DFT results

With PBE, we obtain for Ge6SiC3 (Cm) (remark: doubtful: it includes the strain energy of another functional's geometry) an energy of mixing from Ge3Si2 and Ge3C2 in the Cm structure of -16.19 meV/atom.